According to PET-OMAD-S (machine-learned potential), K5Na3O4 [P-43m] has a largest normal-mode wavenumber at the simulation cell's Brillouin-zone center of 334.7 cm-1. According to PET-OMAD-S (machine-learned potential), GeO8Pb3 [Immm] has a largest normal-mode wavenumber at the simulation cell's Brillouin-zone center of 660.8 cm-1 and an energy of mixing ΔE_mix (reference states: PbO2 and GeO2, both in space group P42/mnm) of 56.23 meV atom⁻¹.